Simulation summary

When Cu6TaO8 in I422 is calculated with r2SCAN, the volume is 12.7 Å3/atom. When CdAlSbTe in Pmn21 is calculated with HSE06+D3, the calculated smallest direct gap is 2.06 eV, the calculated Eg^SOC is 1.82 eV, the mass density is 5.30 g cm⁻³ and the decomposition energy (negative if stable) is 7 meV atom⁻¹. When a (100)-oriented surface of Cu2Ga3Sr in Cmcm is calculated with r2SCAN, the r2SCAN E_ads(NH3, molecular) is -0.72 eV. We ran r2SCAN on a (22-1)-oriented surface of HgSe3Zn2 in Cc and found that its surface energy σ is 0.43 J/m2. We ran r2SCAN on C3Sn4Y10 in I4/mmm and found that its shear modulus is 54 GPa and its Young's modulus (Y) is 133 GPa. We ran HSE06 on AlNaTe2 in I-42d and found that its heat of formation is -0.83 eV per atom. When Ho4OsTe in P21/m is calculated with HSE06 (remark: 4f levels left out), the calculated bandgap energy is 0.00 eV. We ran r2SCAN on Mg8Pb in I4/mmm and found that its particle elongation (Gibbs–Wulff construction) is 1.01, its Wulff shape flatness is 1, its area-averaged γ of the equilibrium crystal shape (ECS) is 0.57 J/m2, its formation energy of a 5-nanometer particle is 0.083 eV per atom, its ECS sphericity is 0.89 and its {001} Wulff area fraction is 3.2 %. We ran r2SCAN+U on Sc3MoO6 in Ia-3 (element: O, face: (1 1 0)) and found that its energy to create one oxygen vacancy on a crystal facet is 5.18 eV. When Ni4ScZn in F-43m is calculated with r2SCAN+rVV10, the γ (most stable face and termination) is 2.00 J/m2 and the work function of the most stable termination of the lowest-energy surface is 4.58 eV. We ran r2SCAN on Sc4CuAg2 in I4/mmm and found that its shear modulus is 36 GPa and its Young's modulus (Y) is 94 GPa. We ran r2SCAN on CoNi2Ti in Amm2 and found that its bulk elastic modulus is 203 GPa.